formula  symmetry  case  functional  remark  result
TiRu  -  (110) thin film, thickness ≈ 9 Å  DFT (PBEsol)  -  density of states within about 0.2 eV of the Fermi energy 0.698 states/eV per atom
MgCdZn6O8  P3m1  neutral V_Zn (site 2 of 2), 32-atom supercell  DFT (r2SCAN)  -  total magnetization of the cell 1.994 μB; largest atomic spin magnetic moment 0.462 μB
YCu3Ga2  P6/mmm  Sn_Ga, 1/12 substitution  DFT (PBEsol)  -  substitution energy 0.69 eV
Au8SiGeO8  P-4  -  DFT (r2SCAN)  -  volume 15.3 Å^3/atom
Ba8La  I4/mmm  neutral V_Ba (next to 10 Ba and 2 La), 27-atom supercell  WC  -  density of states within about 0.4 eV of the Fermi energy 1.469 states/eV per atom
Ca2LaAg2Ge2(11-20) surface  R-3m  6.8 Å thick film  r2SCAN+SOC  -  density of states within about 0.2 eV of the Fermi energy 0.470 states/eV per atom
Ag6ZnGa5  C2/m  -  hybrid DFT (HSE06)  -  density of states within about 0.4 eV of the Fermi energy 0.272 states/eV per atom
Ba2TiRuO6  P4/mmm  neutral V_O (next to 1 Ru and 1 Ti), 40-atom supercell  DFT (r2SCAN)  -  average outward displacement of the defect's nearest neighbors 0.028 Å; max. displacement of host atoms 0.210 Å
In2AlP3  C222_1  neutral P_Al, 24-atom cell, μi = μi(pure element)  hybrid DFT (HSE06)  doubtful: it includes the strain energy of another functional's geometry  ΔEf 3.74 eV
Ga6PSb3As2  C2  -  DFT (r2SCAN)  -  theoretical VBM–CBM gap 0.35 eV
Ti4GaSiC2  P-6m2  neutral Ga_Ti (site 2 of 2), 32-atom cell, μi = μi(pure element)  DFT (PBEsol)  -  ΔEf 3.04 eV
IrO2  -  (100) film, about 9 Å thick, with S for the outermost O  DFT-LDA  -  workfunction 5.60 eV
Hf3Rh2PdAl3  P31m  -  HSE12s  -  density of states within about 0.4 eV of the Fermi energy 0.371 states/eV per atom
disodium peroxide  P6_3/mmc  N_O, 1/16 substitution  BLYP+D3(BJ)  -  total magnetization of the cell 1 μB; largest atomic spin magnetic moment 0.673 μB
Ag2AsSe3(010) surface  Imm2  12.0 Å thick film  SG4  doubtful  workfunction 5.10 eV
Sb4S2SeTe3  Cm  -  r2SCAN+D3(BJ)  -  unit-cell parameter a 19.86 Å; unit cell dimension b 4.093 Å; c-axis length 7.194 Å; ρ_calc 5.800 g/cm^3; mean nearest-neighbour (NN) spacing 2.800 Å; cell angle beta (conventional cell) 97.22 deg
LiBa2RuO6  Fm-3m  (110) surface, 5.6 Å film  hybrid DFT (HSE06)  -  magnetization M 0.10 μB per atom
MgZn7S4Se4  P3m1  -  PET-OMat-S (machine-learned potential)  -  GH 27.01 GPa; Hill Young's modulus EH 70.49 GPa; elastic stiffness c11 99.19 GPa; elastic stiffness c12 45.16 GPa; elastic stiffness c13 34.49 GPa; elastic stiffness c33 114.8 GPa
MgCd3STe3(11-20) surface  P3m1  8.9 Å thick film  DFT (PBEsol)  -  surface energy per unit area 0.22 J/m^2
MgScRhPd  F-43m  (110) surface, 11.2 Å film  vdW-DF3-opt1  doubtful: it includes the strain energy of another functional's geometry  surface energy per unit area 1.59 J/m^2
La2NBi  P4/nmm  (100) surface, 7.2 Å film  r2SCAN+SOC  doubtful  workfunction 2.73 eV
Mn2CoNi5  P4/mmm  Fe_Mn (next to 12 Ni), 1/8 substitution  DFT (r2SCAN)  -  unit-cell parameter a 3.575 Å; c-axis length 7.032 Å; mean dopant–neighbour distance over the 12 closest atoms 2.493 Å; ΔV/V (per-atom volumes) -0.523 %
AgGa3Al  P6_3mc  neutral V_Ga (next to 3 Al and 9 Ga), 40-atom cell, μi = μi(pure element)  DFT-LDA  doubtful: it includes the strain energy of another functional's geometry  ΔEf 0.51 eV
La4Sc  I4/mmm  -  PET-OMat-S (machine-learned potential)  -  volume 34.4 Å^3/atom